| crystal | system | theory | remark | result |
|---|---|---|---|---|
| bare GaN(10-10) | surface Ga atom (bonded to 3 N, and to O of the adsorbate; 0.1 Å above the adsorbate-free surface's top heavy atom) beside reacted iPrOH (split into C3H7O (on Ga) and H (on N)), coverage 1.01 per nm² | PBEsol ΔSCF on r2SCAN+rVV10 geometries | its lab check passed, but had no case like this; its calibration, in a metal, may not carry over; other products may be lower | E_B(Ga 2p3/2) (adsorbate-free surface E_vac = 0, calibrated to one experimental line) 1121.62 eV |
| (0001) face of ruthenium with 25% of its hcp hollows filled by oxygen in a 2×2 superstructure | Ga atom (bonded to 3 Cl, and to O of the surface) of intact adsorbed GaCl3, coverage 0.99 per nm² | r2SCAN ΔSCF on r2SCAN+rVV10 geometries | its lab check passed, but had no case like this; its calibration, in a metal, may not carry over; at best metastable, as a reacted form is lower | BE(Ga 2p3/2) relative to the Fermi edge with single-line experimental calibration 1117.92 eV |
| bare Ta(110) slab | Ga atom (in C2H6Ga; bonded to 2 C, and to 4 Ta of the surface) of the adsorbed product of the step GaMe3 → GaMe2* + Me*, coverage 0.81 per nm² | RPBE ΔSCF on r2SCAN+rVV10 geometries | its lab check passed, but had no case like this; its calibration, in a metal, may not carry over; the product may have lower forms | BE(Ga 2p3/2) relative to the Fermi edge with single-line experimental calibration 1116.16 eV |
| pristine In0.5Ga0.5As (110) facet | surface Ga atom (bonded to 3 As, and to F of the adsorbate; 2.7 Å below the adsorbate-free surface's top heavy atom) beside reacted NF3 (split into F2N (on As) and F (on Ga and In)), coverage 0.69 per nm² | r2SCAN ΔSCF on r2SCAN+rVV10 geometries | its lab check passed, but had no case like this; the alloy is an ordered stand-in; its calibration, in a metal, may not carry over; other products may be lower | E_B(Ga 2p3/2) (adsorbate-free surface E_vac = 0, calibrated to one experimental line) 1122.09 eV |
| bare β-Ga2O3 (010) surface | surface Ga atom (bonded to 3 O, and to N of the adsorbate; level with the adsorbate-free surface's top heavy atom) beside reacted SiH3(NiPr2) (split into C6H16NSi (on Ga and O) and H (on Ga)), coverage 0.73 per nm² | r2SCAN ΔSCF on r2SCAN+rVV10 geometries | its lab check passed, but had no case like this; the surface is metastable, as it has a lower form; its calibration, in a metal, may not carry over; other products may be lower | E_B(Ga 2p3/2) (adsorbate-free surface E_vac = 0, calibrated to one experimental line) 1123.68 eV |
| bare Co(0001) slab | Ga atom (in C2H6Ga; bonded to 2 C, and to 3 Co of the surface) of the adsorbed product of the step GaMe3 → GaMe2* + Me*, coverage 1.19 per nm² | RPBE ΔSCF on r2SCAN+rVV10 geometries | its lab check passed, but had no case like this; its calibration, in a metal, may not carry over; the product may have lower forms | BE(Ga 2p3/2) relative to the Fermi edge with single-line experimental calibration 1116.13 eV |
| α-cristobalite SiO2(101) with 4.9 single silanols per nm² | Ga atom (in CH5GaN; bonded to N and C, and to 2 O of the surface) of the adsorbed product of the step O-GaMe2* + NH3 → O-GaMe(NH2)* + CH4 (earlier: GaMe3 binds at O-H and loses Me as CH4), coverage 0.61 per nm² | HSE06 ΔSCF on r2SCAN+rVV10 geometries | its lab check passed, but had no case like this; its calibration, in a metal, may not carry over; the product may have lower forms | E_B(Ga 2p3/2) (adsorbate-free surface E_vac = 0, calibrated to one experimental line) 1123.74 eV |
| bare β-Si3N4(0001) | Ga atom (bonded to 2 C, and to N of the surface) of intact adsorbed GaEt3, coverage 0.67 per nm² | r2SCAN ΔSCF on r2SCAN+rVV10 geometries | its lab check passed, but had no case like this; the surface is metastable, as it has a lower form; partly dissociated, with a bond stretched by over 18%; its calibration, in a metal, may not carry over; at best metastable, as a reacted form is lower | E_B(Ga 2p3/2) (adsorbate-free surface E_vac = 0, calibrated to one experimental line) 1123.31 eV |